Computed values

Calculations on BiSb3As4Se4 [Cm] with r2SCAN+D3(BJ) (remark: doubtful: the cell and its end members may not have kept one structure) yield a mixing energy relative to BiAsSe and SbAsSe in the C2/m structure of 1.414 meV atom⁻¹.
With DFT (LDA), we obtain for BiSbAs2Se2 [#12] (remark: doubtful: it includes the strain energy of another functional's geometry) a mixing energy relative to BiAsSe and SbAsSe in the C2/m structure of 3.662 meV atom⁻¹.